r²SCAN run on α-quartz SiO₂, B_Si–Fᵢ pair, charge -1, C1 symmetry, local vibrational mode: the highest of 4, mainly a stretch of O-B (remark: its lab check passed, but had no case like this) finished: harmonic wavenumber = 1368 cm-1, harmonic wavenumber (¹⁰B in place of ¹¹B at the defect's B) = 1404 cm-1, harmonic wavenumber (¹⁸O in place of ¹⁶O at an O 1.36 Å from the defect's B) = 1344 cm-1
r²SCAN run on c-In₂O₃, C_O–C_O pair, charge +4, C1 symmetry, local vibrational mode: the 6th highest of 6 found about its light atoms (remark: its lab check passed, but had no case like this; further local modes may be missing) finished: harmonic wavenumber = 710 cm-1, harmonic wavenumber (¹³C in place of ¹²C at both of the defect's C) = 702 cm-1
r²SCAN run on α-Al₂O₃ in No. 167, C_Al–Zn_Al pair, charge +2, C1 symmetry, local vibrational mode: the 2nd highest of 3 (remark: its lab check passed, but had no case like this) finished: harmonic wavenumber = 1369 cm-1, harmonic wavenumber (¹³C in place of ¹²C at the defect's C) = 1329 cm-1
r²SCAN+rVV10 run on clean Si(100)-p(2×2) with buckled dimers, band of the antisymmetric deformation of CH3 bonded to C (mixed with the antisymmetric deformation of CH3 bonded to N; scissor of CH2 bonded to C and N; 8 modes per cell) at the reacting site after the step Hf(NEtMe)4 → Hf(NEtMe)3* + NEtMe*, supercell cross-section 1.2 nm² (remark: the product may have lower forms) finished: harmonic wavenumber (intensity-weighted mean) = 1482 cm-1, harmonic wavenumber with D in place of H = 1077 cm-1
RPBE at r²SCAN's lattice run on B4 ZnO, N_O–N_O pair, charge +2, C1 symmetry, local vibrational mode: the only one, mainly a stretch of N-N (remark: its lab check passed, but had no case like this; the structure may be metastable in r2SCAN; the structure changed as it relaxed) finished: harmonic wavenumber = 2167 cm-1
PBEsol run on hydroxylated (001) surface of monoclinic HfO₂ with 7.6 bridging OH groups per nm², band of the O-H stretch of OH bonded to two Hf (one mode per cell) at the reacting site after the step O-H* + HfCl4 → O-HfCl3* + HCl, supercell cross-section 1.1 nm² (remark: such values missed their lab check in r2SCAN+rVV10; the product may have lower forms) finished: harmonic wavenumber = 3726 cm-1
r²SCAN+rVV10 run on β-Si3N4(0001) with 6.0 NH2 and 6.0 NH per nm², band of the symmetric C-H stretch of CH3 bonded to O (one mode per cell) at the reacting site after the step N-H* + Hf(MeCp)2Me(OMe) → N-Hf(MeCp)2(OMe)* + CH4, 1.5 nm² cell (remark: such values missed their lab check in r2SCAN+rVV10; the product may have lower forms) finished: harmonic wavenumber = 2950 cm-1, anharmonic wavenumber (Morse estimate) = 2816 cm-1, harmonic wavenumber with D in place of H = 2113 cm-1
ωB97X-D3(BJ) run on gaseous AlFBr2, name: dibromofluoroaluminium finished: harmonic wavenumber (mode 1 of 6 in ascending order) = 103 cm-1, harmonic wavenumber (mode 2 of 6 in ascending order) = 175 cm-1, harmonic wavenumber (mode 3 of 6 in ascending order) = 215 cm-1, harmonic wavenumber (mode 4 of 6 in ascending order) = 321 cm-1, harmonic wavenumber (mode 5 of 6 in ascending order) = 541 cm-1, harmonic wavenumber (mode 6 of 6 in ascending order) = 879 cm-1
PBEsol at r²SCAN's lattice run on zinc-blende SiGe, Fᵢ, an ordered alloy, charge -1, C3v symmetry, local vibrational mode: the 3rd highest of 3, 2-fold degenerate, in a phonon gap (remark: its lab check passed, but had no case like this; the cell may be too small; may depend on the cell's size and k-points) finished: harmonic wavenumber = 246 cm-1
r²SCAN+rVV10 run on AlN(10-10), with one NH2 on each top Al and one H on each top N, band of the N-H stretch of weakly hydrogen-bonded NH bonded to three Al (2 modes per cell) at the reacting site before the step N-H* + HfCl4 → N-HfCl3* + HCl, 0.9 nm² cell finished: harmonic wavenumber (intensity-weighted mean) = 3291 cm-1, harmonic wavenumber with D in place of H = 2404 cm-1
rev-vdW-DF2 run on H-terminated Ge(110) (apart from the reaction site), band of the bend of GeH bonded to three Ge (2 modes per cell) at the reacting site before the step SiH4(g) → SiH3* + H* (at two bonded surface atoms (bare Ge and bare Ge)), supercell cross-section 1.4 nm² finished: harmonic wavenumber (intensity-weighted mean) = 546 cm-1
PBEsol at r²SCAN's lattice run on 4H-SiC, Nᵢ, 4H polytype, charge +1, C1 but nearly Cs symmetry, local vibrational mode: the highest of 3, mainly a stretch of C-N finished: harmonic wavenumber = 1404 cm-1
r²SCAN run on monoclinic Ga₂O₃, P_Ga, charge +2, at a 4-fold site of Ga, Cs symmetry, local vibrational mode: the 4th highest of 4, mostly of atoms other than the defect's P (remark: its lab check passed, but had no case like this) finished: harmonic wavenumber = 911 cm-1
r²SCAN+rVV10 run on hydroxylated (-111) surface of monoclinic ZrO₂ with 4.5 bridging OH groups per nm², band of the O-H stretch of OH bonded to two Zr (4 modes per cell) at the reacting site before the step O-H* + MoO2Cl2 → O-MoO2Cl* + HCl, supercell cross-section 1.3 nm² (remark: such values missed their lab check in r2SCAN+rVV10) finished: harmonic wavenumber (intensity-weighted mean) = 3771 cm-1, anharmonic wavenumber (Morse estimate) = 3583 cm-1, harmonic wavenumber with D in place of H = 2743 cm-1
ωB97X-D3(BJ) run on gaseous Mg(NH2), name: amidomagnesium finished: harmonic wavenumber (mode 1 of 6 in ascending order) = 301 cm-1, harmonic wavenumber (mode 2 of 6 in ascending order) = 471 cm-1, harmonic wavenumber (mode 3 of 6 in ascending order) = 678 cm-1, harmonic wavenumber (mode 4 of 6 in ascending order) = 1559 cm-1, harmonic wavenumber (mode 5 of 6 in ascending order) = 3574 cm-1, harmonic wavenumber (mode 6 of 6 in ascending order) = 3653 cm-1
r²SCAN+rVV10 run on clean Si0.75Ge0.25(001)-2×1, band of the rock of SiH2 bonded to Si (mixed with the wag of SiH2 bonded to Si; one mode per cell) at the reacting site after the step Si2H6(g) → Si2H5* + H* (at the two atoms of one dimer (bare Si and bare Si)), 2.4 nm² cell (remark: the product may have lower forms) finished: harmonic wavenumber = 520 cm-1
ωB97X-D3(BJ) run on gaseous YI2⁻, singlet, anion of: yttrium diiodide finished: harmonic wavenumber (mode 1 of 4 in ascending order) = 17 cm-1, harmonic wavenumber (mode 2 of 4 in ascending order) = 23 cm-1, harmonic wavenumber (mode 3 of 4 in ascending order) = 134 cm-1, harmonic wavenumber (mode 4 of 4 in ascending order) = 241 cm-1
PBEsol at r²SCAN's lattice run on cubic C in No. 227, Nᵢ, charge +1, C2 but nearly C2v symmetry, local vibrational mode: the highest of 3, mainly a stretch of C-N finished: harmonic wavenumber = 1849 cm-1